Calculated properties

With HISS, we obtain for oxygen-vacancy–sulfur complex near the interface of an amorphous HfO2 film on amorphous InGa3Zn2O8 (within non-crystalline HfO2, 0.2 Å from interface no. 1) (remark: one site in one model; the glass itself may hold the carrier; the passivant doesn't stay bonded at the defect; the defect moves or rebonds away from this site; includes a wider rearrangement of the stack; an unsure charge correction; the same calculation in HSE06 missed its lab check) a thermodynamic transition level ε(+6/+4) relative to the valence band maximum of amorphous InGa3Zn2O8 of 3.22 eV.

With HSE06, we obtain for N_O + H near the interface of amorphous Al2O3 on amorphous InGa3Zn2O8 (within non-crystalline InGa3Zn2O8, 6.3 Å from interface no. 1) (remark: one site in one model; a metastable level; the glass itself may hold the carrier; includes a wider rearrangement of the stack; this method missed its lab check) a thermodynamic transition level ε(+2/+1) relative to the valence band maximum of amorphous InGa3Zn2O8 of 2.35 eV.